Calculated properties

polar orthorhombic (Pca21) Hf0.25Zr0.75O2 with Ca on 6.25% of the cation sites and compensating vacancies on 3.12% of the O sites, stress-free, one quasi-random Zr23Hf7Ca2O62 cell by DFT-LDA (remark: not checked against measurements) -> Hill-averaged bulk modulus 217 GPa, shear modulus (Voigt–Reuss–Hill average) 97 GPa
polar orthorhombic (Pca21) ZrO2 with Al on 6.25% of the cation sites and Cl on 3.12% of the anion sites, stress-free, one quasi-random Zr30Al2O62Cl2 cell by DFT-LDA (remark: not checked against measurements; uncertain, as one strain is very soft) -> Hill-averaged bulk modulus 199 GPa, shear modulus (Voigt–Reuss–Hill average) 97 GPa
Sr,Ta-codoped polar orthorhombic Hf0.5Zr0.5O2 (Pca2₁) with 3.12% Sr and 6.25% Ta on the cation sites, stress-free, Zr15Hf14Ta2SrO64 SQS supercell, one configuration by DFT (PBEsol) (remark: not checked against measurements) -> Hill-averaged bulk modulus 206 GPa, shear modulus (Voigt–Reuss–Hill average) 104 GPa
polar o-Hf0.25Zr0.75O2 with 12.5% of the cations replaced by Sc and 3.12% of the O sites left vacant as compensation, stress-free, Zr21Hf7Sc4O62 SQS supercell, one configuration by DFT (PBEsol) (remark: not checked against measurements) -> Hill-averaged bulk modulus 196 GPa, shear modulus (Voigt–Reuss–Hill average) 80 GPa
Hf0.5Zr0.5O2 with the monoclinic P21/c structure, Ag acceptors on 6.25% of the cation sublattice, O-site vacancies (4.69%) providing charge compensation, stress-free, Hf15Zr15Ag2O61 SQS supercell, one configuration by r²SCAN+rVV10 (remark: not checked against measurements) -> Hill-averaged bulk modulus 187 GPa, shear modulus (Voigt–Reuss–Hill average) 86 GPa
polar orthorhombic (Pca21) Hf0.5Zr0.5O2 with Sc on 3.12% of the cation sites and H on 1.56% of the anion sites, stress-free, Zr16Hf15ScO63H SQS supercell, one configuration by DFT (PBEsol) (remark: not checked against measurements) -> Hill-averaged bulk modulus 212 GPa, shear modulus (Voigt–Reuss–Hill average) 106 GPa
HfO2 (tetragonal, P42/nmc) with 6.25% of the anions replaced by S, Hf32O60S4 cell at its equilibrium lattice parameters by r²SCAN+rVV10 (remark: not checked against measurements; the tetragonal cell is distorted, and is tetragonal only on average) -> Hill-averaged bulk modulus 187 GPa, shear modulus (Voigt–Reuss–Hill average) 64 GPa